* the reaction C2H6* → C2H5* + H* on Al-terminated γ-TiAl(110): harmonic transition-state theory on optB88-vdW//rev-vdW-DF2 (remark: the same calculation in rev-vdW-DF2 missed its lab check on barriers) lg(k_fwd/s⁻¹) at 200 °C -3.2, lg(k_fwd/s⁻¹) at 300 °C -0.7, lg(k_fwd/s⁻¹) at 400 °C 1.1, log10 of the reactive sticking probability at 300 °C -12.6
* Ru(c-CCH2CH2CHCHCH2CH2CH)(CH2CHCH2)2* → Ru(CH2CHCH2)2* + c-CCH2CH2CHCHCH2CH2CH* on Ru(0001): harmonic transition-state theory on rev-vdW-DF2 (remark: this method missed its lab check on barriers; the barrier may be far too high, as the path may not begin at the reactant's lowest pose) lg(k_fwd/s⁻¹) at 200 °C 4.8, lg(k_fwd/s⁻¹) at 300 °C 6.3, lg(k_fwd/s⁻¹) at 400 °C 7.3, log₁₀(k_−1/s⁻¹), reverse step, per site with θ = 1 for each reacting adsorbate, T = 300 °C 0.4
* the reaction MoO2I* → MoOI* + O* on Mo(110): harmonic transition-state theory on r2SCAN+rVV10//rev-vdW-DF2 (remark: the same calculation in rev-vdW-DF2 missed its lab check on barriers; a bond is so stretched that an adsorbate may be little more than its pieces; the saddle has no imaginary mode on a rigid slab; an earlier saddle may be higher) lg(k_fwd/s⁻¹) at 200 °C 9.5, lg(k_fwd/s⁻¹) at 300 °C 10.1, lg(k_fwd/s⁻¹) at 400 °C 10.5
* the reaction Rh(cyclo[CCHCHCHCH])(C2H4)2* → Rh(C2H4)2* + cyclo[CCHCHCHCH]* on Al/Rh-terminated RhAl(110): harmonic transition-state theory on r2SCAN+rVV10//rev-vdW-DF2 (remark: the same calculation in rev-vdW-DF2 missed its lab check on barriers) lg(k_fwd/s⁻¹) at 200 °C 6.3, lg(k_fwd/s⁻¹) at 300 °C 7.5, lg(k_fwd/s⁻¹) at 400 °C 8.4, log₁₀(k_−1/s⁻¹), reverse step, per site with θ = 1 for each reacting adsorbate, T = 300 °C 8.0
* reaction Ni(tmeda)Cl2* + SiI3* → Ni(tmeda)Cl* + SiClI3* on Ni/Si-terminated NiSi(111), tmeda: tetramethylethylenediamine: harmonic transition-state theory on r2SCAN+rVV10//rev-vdW-DF2 (remark: the same calculation in rev-vdW-DF2 missed its lab check on barriers; the path may rise further; only an estimate, as no saddle converged) log10 of the forward rate constant in site⁻¹ s⁻¹ at 200 °C and unit coverages 4.1, log10 of the forward rate constant in site⁻¹ s⁻¹ at 300 °C and unit coverages 5.5, log10 of the forward rate constant in site⁻¹ s⁻¹ at 400 °C and unit coverages 6.4, log₁₀(k_−1/s⁻¹), reverse step, per site with θ = 1 for each reacting adsorbate, T = 300 °C 6.2
* hfac loss from SiOC(CF3)(CHC(CF3)(O))* to give Si* and hfac* on Cu(111), hfac: hexafluoroacetylacetonate: harmonic transition-state theory on rev-vdW-DF2 (remark: this method missed its lab check on barriers; only an estimate, as no saddle converged) lg(k_fwd/s⁻¹) at 200 °C 9.1, lg(k_fwd/s⁻¹) at 300 °C 9.9, lg(k_fwd/s⁻¹) at 400 °C 10.5, log₁₀(k_−1/s⁻¹), reverse step, per site with θ = 1 for each reacting adsorbate, T = 300 °C 12.5
* cleavage of chlorine from surface-bound SiCl2I, with SiClI and Cl both staying adsorbed, on TaSi2(10-12) terminated by silicon: harmonic transition-state theory on optB88-vdW//rev-vdW-DF2 (remark: the same calculation in rev-vdW-DF2 missed its lab check on barriers) lg(k_fwd/s⁻¹) at 200 °C 9.7, lg(k_fwd/s⁻¹) at 300 °C 10.2, lg(k_fwd/s⁻¹) at 400 °C 10.5, log₁₀(k_−1/s⁻¹), reverse step, per site with θ = 1 for each reacting adsorbate, T = 300 °C 9.7
* cleavage of hydrogen from surface-bound CH3C(CH2)NCCH2, with CH3C(CH)NCCH2 and H both staying adsorbed, on CoSi2(111) terminated by silicon: harmonic transition-state theory on rev-vdW-DF2 (remark: this method missed its lab check on barriers) lg(k_fwd/s⁻¹) at 200 °C 9.4, lg(k_fwd/s⁻¹) at 300 °C 9.9, lg(k_fwd/s⁻¹) at 400 °C 10.3, log₁₀(k_−1/s⁻¹), reverse step, per site with θ = 1 for each reacting adsorbate, T = 300 °C 8.0, log10 of the reactive sticking probability at 300 °C 0.0
* reaction Al(acac)(CH3)2* → Al(CH3)2* + acac* on Rh(111), acac: acetylacetonate: harmonic transition-state theory on RPBE//rev-vdW-DF2 (remark: a bond is so stretched that an adsorbate may be little more than its pieces; the reactant is unbound in this method, so this means little) lg(k_fwd/s⁻¹) at 200 °C 5.6, lg(k_fwd/s⁻¹) at 300 °C 7.2, lg(k_fwd/s⁻¹) at 400 °C 8.3
* the reaction O2* → 2 O* on Ir(211): harmonic transition-state theory on RPBE//rev-vdW-DF2 (remark: it probably has a faster way to split) lg(k_fwd/s⁻¹) at 200 °C 13.0, lg(k_fwd/s⁻¹) at 300 °C 13.1, lg(k_fwd/s⁻¹) at 400 °C 13.1, log₁₀(k_−1/s⁻¹), reverse step, per site with θ = 1 for each reacting adsorbate, T = 300 °C -9.5, log10 of the reactive sticking probability at 300 °C 0.0
* *Mo(NH2)(HF) → *Mo(NH2) + *HF on β-Mo2N(001) (Mo/N-terminated): harmonic transition-state theory on r2SCAN+rVV10//rev-vdW-DF2 (remark: the same calculation in rev-vdW-DF2 missed its lab check on barriers; only an estimate, as no saddle converged) lg(k_fwd/s⁻¹) at 200 °C 9.5, lg(k_fwd/s⁻¹) at 300 °C 10.2, lg(k_fwd/s⁻¹) at 400 °C 10.6, log₁₀(k_−1/s⁻¹), reverse step, per site with θ = 1 for each reacting adsorbate, T = 300 °C 10.6
* fluorine loss from adsorbed SiCl2F (SiCl2F* → SiCl2* + F*) on the Mo/Si-terminated (110) slab of tetragonal MoSi2: harmonic transition-state theory on RPBE//rev-vdW-DF2 (remark: no saddle was found on the path) lg(k_fwd/s⁻¹) at 200 °C 9.3, lg(k_fwd/s⁻¹) at 300 °C 10.2, lg(k_fwd/s⁻¹) at 400 °C 10.7, log₁₀(k_−1/s⁻¹), reverse step, per site with θ = 1 for each reacting adsorbate, T = 300 °C 12.6
* the reaction NHN* → N2* + H* on N/Ti-terminated TiN(100): harmonic transition-state theory on rev-vdW-DF2 (remark: this method missed its lab check on barriers; the saddle is mainly another motion than the bond's breaking) lg(k_fwd/s⁻¹) at 200 °C 8.0, lg(k_fwd/s⁻¹) at 300 °C 9.0, lg(k_fwd/s⁻¹) at 400 °C 9.7, log₁₀(k_−1/s⁻¹), reverse step, per site with θ = 1 for each reacting adsorbate, T = 300 °C 2.4
* elementary step Co(CH2CHCH2)* → Co(CH2CHCH)* + H* at the Al/Co-terminated (110) surface of CoAl: harmonic transition-state theory on RPBE//rev-vdW-DF2 (remark: the program warned about an electronic state) lg(k_fwd/s⁻¹) at 200 °C 6.4, lg(k_fwd/s⁻¹) at 300 °C 7.4, lg(k_fwd/s⁻¹) at 400 °C 8.2
* surface reaction CH2C(CH2)N_ads → CH2CN_ads + CH2_ads on NiSi2(111), Si termination: harmonic transition-state theory on r2SCAN+rVV10//rev-vdW-DF2 (remark: the same calculation in rev-vdW-DF2 missed its lab check on barriers) lg(k_fwd/s⁻¹) at 200 °C -5.9, lg(k_fwd/s⁻¹) at 300 °C -2.5, lg(k_fwd/s⁻¹) at 400 °C -0.1, log₁₀(k_−1/s⁻¹), reverse step, per site with θ = 1 for each reacting adsorbate, T = 300 °C 6.9
* dissociation of adsorbed SiI3N(CH3)2 into adsorbed N(CH3)2 and SiI3 on the Si-terminated (112) surface of tetragonal WSi2: harmonic transition-state theory on RPBE//rev-vdW-DF2 (remark: only an estimate, as no saddle converged; further bonds break past the saddle; the reactant is unbound in this method, so this means little) lg(k_fwd/s⁻¹) at 200 °C 9.6, lg(k_fwd/s⁻¹) at 300 °C 10.1, lg(k_fwd/s⁻¹) at 400 °C 10.4